{"compound": "α-cristobalite SiO2(101) with 4.9 single silanols per nm²", "system": "reaction La-O-H* + Hf(NMe2)4 → La-O-Hf(NMe2)3* + HNMe2 (next cycle's ligand exchange; following O-H* + LaCp3 → O-La(C5H5)2* + CpH and then O-La(C5H5)2* + H2O → O-La(C5H5)(OH)* + CpH and then O-La(C5H5)(OH)* + H2O → O-La(OH)2* + CpH; the grafted La is bonded to two O and two OH of the surface), 1.63 nm² cell", "method": "r2SCAN+rVV10", "remark": "not checked against measurements; other bonds change too", "adsorption energy before reaction (negative if bound) [eV]": -2.69}
{"compound": "clean Si(001)-2×1 with +1.5% in-plane biaxial strain", "system": "reaction PH3(g) → PH2* + H* (dissociative adsorption) at the two atoms of one dimer (bare Si and bare Si), 2.44 nm² supercell", "method": "r2SCAN+rVV10", "remark": "not checked against measurements", "adsorption energy before reaction (negative if bound) [eV]": -1.30, "reaction energy (from the separated reactants to the product) [eV]": -2.42}
{"compound": "clean Si(001)-2×1", "system": "reaction BH3(g) → BH2* + H* (dissociative adsorption) at the two atoms of one dimer (bare Ge and bare Ge), 2.36 nm² cell", "method": "RPBE//r2SCAN+rVV10", "remark": "not checked against measurements", "adsorption energy before reaction (negative if bound) [eV]": -0.92, "reaction energy (from the separated reactants to the product) [eV]": -0.90}
{"compound": "β-Si₃N₄(0001), surface coverage 6.0 NH₂ nm⁻² and 6.0 NH nm⁻²", "system": "reaction N-SiHCl2* + NH3 → N-SiHCl(NH2)* + HCl (co-reactant's ligand exchange; following N-H* + SiHCl3 → N-SiHCl2* + HCl; the grafted Si is bonded to one NH of the surface), 1.50 nm² supercell", "method": "rev-vdW-DF2//r2SCAN+rVV10", "remark": "not checked against measurements", "adsorption energy before reaction (negative if bound) [eV]": -0.35, "reaction energy (from the separated reactants to the separated products) [eV]": 0.47, "reaction energy (from the separated reactants to the separated products, at the best site found) [eV]": 0.41, "reaction energy (from the separated reactants to the adsorbed products, before desorption) [eV]": 0.04, "desorption energy of the gaseous product [eV]": 0.43}